Simulation summary

According to transition-state theory on PBEsol with r2SCAN+rVV10's prefactor, a H monomer on Pt(111) (remark: the same calculation in r2SCAN+rVV10 missed its lab check on barriers) has a single-path hopping rate in the most favourable direction at 25 °C of 5.3e+11 s⁻¹.
According to transition-state theory on RPBE with r2SCAN+rVV10's prefactor, a Sb monomer on Cu(111) (remark: the same calculation in r2SCAN+rVV10 missed its lab check on barriers; only a scale, as the barrier is under 3 kT) has a single-path hopping rate in the most favourable direction at 25 °C of 3.2e+11 s⁻¹, a single-path hopping rate in the most favourable direction at 100 °C of 4.4e+11 s⁻¹, a single-path hopping rate in the most favourable direction at 250 °C of 6.3e+11 s⁻¹ and a single-path hopping rate in the most favourable direction at 400 °C of 7.7e+11 s⁻¹.
According to transition-state theory on rev-vdW-DF2, a single Rh adatom on diamond(111), with one H on each top C atom (remark: the same calculation in r2SCAN+rVV10 missed its lab check on barriers; it has partly or wholly broken a bond of the surface; the prefactor is assumed, and may be tenfold off) has a single-path hopping rate in the most favourable direction at 25 °C of 1.9e-07 s⁻¹, a single-path hopping rate in the most favourable direction at 100 °C of 0.0020 s⁻¹, a single-path hopping rate in the most favourable direction at 250 °C of 83 s⁻¹ and a single-path hopping rate in the most favourable direction at 400 °C of 32000 s⁻¹.
According to transition-state theory on PBEsol with r2SCAN+rVV10's prefactor, a Cu monomer on Ta(100) (remark: the same calculation in r2SCAN+rVV10 missed its lab check on barriers) has a single-path hopping rate in the most favourable direction at 25 °C of 0.56 s⁻¹, a single-path hopping rate in the most favourable direction at 100 °C of 200 s⁻¹, a single-path hopping rate in the most favourable direction at 250 °C of 160000 s⁻¹ and a single-path hopping rate in the most favourable direction at 400 °C of 6.8e+06 s⁻¹.
At the transition-state theory on rev-vdW-DF2 with r2SCAN+rVV10's prefactor level, an isolated Zn adatom on clean m-ZrO2(-111) (remark: the same calculation in r2SCAN+rVV10 missed its lab check on barriers; only a scale, as the barrier is under 3 kT) shows a single-path hopping rate in the most favourable direction at 25 °C of 1e+12 s⁻¹, a single-path hopping rate in the most favourable direction at 100 °C of 1.8e+12 s⁻¹, a single-path hopping rate in the most favourable direction at 250 °C of 3.6e+12 s⁻¹ and a single-path hopping rate in the most favourable direction at 400 °C of 5.2e+12 s⁻¹.
According to transition-state theory on HSE06//r2SCAN+rVV10, a single Au adatom on bare α-quartz SiO2(0001), closed by siloxane bridges (remark: the same calculation in r2SCAN+rVV10 missed its lab check on barriers; the prefactor is assumed, and may be tenfold off; only a scale, as the barrier is under 3 kT) has a single-path hopping rate in the most favourable direction at 25 °C of 6.2e+12 s⁻¹, a single-path hopping rate in the most favourable direction at 100 °C of 7.8e+12 s⁻¹, a single-path hopping rate in the most favourable direction at 250 °C of 1.1e+13 s⁻¹ and a single-path hopping rate in the most favourable direction at 400 °C of 1.4e+13 s⁻¹.
According to transition-state theory on RPBE, a single Mo adatom on Co(0001) under 1.5% of biaxial tension (remark: not checked against measurements; functionals disagree on its spin) has a single-path hopping rate in the most favourable direction at 25 °C of 1.4e+07 s⁻¹, a single-path hopping rate in the most favourable direction at 100 °C of 1.7e+08 s⁻¹, a single-path hopping rate in the most favourable direction at 250 °C of 2.8e+09 s⁻¹ and a single-path hopping rate in the most favourable direction at 400 °C of 1.4e+10 s⁻¹.
At the transition-state theory on r2SCAN+rVV10 with PBEsol's prefactor level, a single Rh adatom on Rh(111) with Sb in a quarter of its top layer (remark: not checked against measurements; the slab's magnetism may be an artefact; the added element's arrangement is assumed; only a scale, as the barrier is under 3 kT) shows a single-path hopping rate in the most favourable direction at 400 °C of 1.4e+11 s⁻¹.